Calculations on MoNb$_2$O$_8$ in No. 1 ((001) plane strained biaxially by +1.6%) with SevenNet-l3i5 (machine-learned potential) yield a strain energy of 3.884 meV/atom and a mean in-plane stress (negative in compression) of 2.510 GPa.
With OFR2, we obtain for ScGaAlN3 in P3m1 (+1% uniaxial strain along [1-100]) a strain energy of 1.085 meV/atom and a tension-positive uniaxial stress of 3.677 GPa.
Calculations on ZnIn2SnO6 in R3 (+2.4% uniaxial strain along [0001], other dimensions held) with r²SCAN yield a strain energy of 4.659 meV/atom and a tension-positive uniaxial stress of 5.061 GPa.
Calculations on ZnCo$_2$Nb in No. 225 ((001) plane strained biaxially by +2.4%) with HSE (remark: doubtful) yield a strain energy of 10.30 meV/atom and a mean in-plane stress (negative in compression) of 4.970 GPa.
Calculations on Al$_2$O$_3$ in No. 160 ((0001) plane strained biaxially by +3%) with GGA-PBEsol yield a strain energy of 25.55 meV/atom and a mean in-plane stress (negative in compression) of 14.14 GPa.
With r²SCAN, we obtain for In$_2$YCsI$_4$Br$_2$ in No. 1 (uniaxially strained by +2% along [001], zero transverse strain) a strain energy of 0.789 meV/atom and a tension-positive uniaxial stress of 0.249 GPa.
Calculations on Cd5SSeTe3 in #160 (+1.6% uniaxial strain along [0001], other dimensions held) with DFT-LDA yield a strain energy of 1.907 meV/atom and a tension-positive uniaxial stress of 1.246 GPa.
Calculations on K$_3$HCl$_2$ in No. 164 (+0.75% [11$\bar{2}$0] uniaxial strain) with GGA-PBEsol yield a strain energy of 0.095 meV/atom and a tension-positive uniaxial stress of 0.146 GPa.
With GGA-PBEsol, we obtain for SrTiO3 in P21/m (+1.5% uniaxial strain along [001]) a strain energy of 0.685 meV/atom and a tension-positive uniaxial stress of 0.927 GPa.
Calculations on Ga$_4$In$_3$P$_6$As in No. 160 ((0001) plane strained biaxially by +1.5%) with r²SCAN yield a strain energy of 5.123 meV/atom and a mean in-plane stress (negative in compression) of 2.328 GPa.
With PET-OMat-S (machine-learned potential), we obtain for IrLiRb$_2$Br$_6$ in No. 164 (+2.4% biaxial (11$\bar{2}$0) strain at constant perpendicular cell length) a strain energy of 2.148 meV/atom and a mean in-plane stress (negative in compression) of 0.385 GPa.
Calculations on Y2O2Se in P-3m1 (-2% uniaxial strain along [11-20]) with r²SCAN yield a strain energy of 3.550 meV/atom and a tension-positive uniaxial stress of -3.218 GPa.
With r2SCAN+D3(BJ)-ATM, we obtain for ordered Rb$_{0.75}$K$_{0.25}$I in No. 65 ((001) plane strained biaxially by -3%) a strain energy of 6.402 meV/atom and a mean in-plane stress (negative in compression) of -0.751 GPa.
Calculations on Zn2PN3 in Cmc21 (-2% biaxial strain in the (010) plane) with SevenNet-0+D3(BJ) (machine-learned potential) yield a strain energy of 8.063 meV/atom and a mean in-plane stress (negative in compression) of -6.216 GPa.
Calculations on beta-InSe in P63/mmc (+2% uniaxial strain along [1-100], other dimensions held) with rVV10 yield a strain energy of 2.193 meV/atom and a tension-positive uniaxial stress of 1.131 GPa.
Calculations on Hf$_3$Si$_2$ in No. 127 ((001) plane strained biaxially by -0.5%) with PET-OMat-S (machine-learned potential) yield a strain energy of 0.790 meV/atom and a mean in-plane stress (negative in compression) of -1.420 GPa.
Calculations on MgZnO2 in Cmmm (+0.75% biaxial strain in the (001) plane) with GGA-PBEsol yield a strain energy of 0.464 meV/atom and a mean in-plane stress (negative in compression) of 0.986 GPa.
With GGA-PBEsol, we obtain for Li3AgCl4 in R3m (+2% biaxial strain in the (0001) plane, other dimensions held) a strain energy of 2.780 meV/atom and a mean in-plane stress (negative in compression) of 1.002 GPa.
Calculations on HfSrO$_3$ in No. 148 ((0001) plane strained biaxially by -1%) with GGA-PBEsol yield a strain energy of 2.722 meV/atom and a mean in-plane stress (negative in compression) of -3.013 GPa.
With vdW-DF-cx, we obtain for AuRbC$_2$ in No. 123 (-1.5% [001] uniaxial strain) a strain energy of 7.575 meV/atom and a tension-positive uniaxial stress of -6.384 GPa.
With r²SCAN, we obtain for CaLi$_2$Na$_2$P$_2$ in No. 166 (-0.8% [1$\bar{1}$00] uniaxial strain) a strain energy of 0.339 meV/atom and a tension-positive uniaxial stress of -0.703 GPa.
Calculations on Zr$_2$CaTeO$_8$ in No. 65 ((001) plane strained biaxially by +1.5%) with r²SCAN yield a strain energy of 5.657 meV/atom and a mean in-plane stress (negative in compression) of 4.631 GPa.
With SevenNet-l3i5 (machine-learned potential), we obtain for Sc$_5$LaO$_9$ in No. 8 (-0.8% [010] uniaxial strain) a strain energy of 0.465 meV/atom and a tension-positive uniaxial stress of -1.532 GPa.
Calculations on Ca$_2$O$_2$Cl$_3$ in No. 12 (uniaxially strained by -3% along [100], zero transverse strain) with MACE-MPA-0 (machine-learned potential) (remark: doubtful: it relaxed to a cell whose proportions differ from the given one's by over 8%) yield a strain energy of 3.212 meV/atom and a tension-positive uniaxial stress of -1.590 GPa.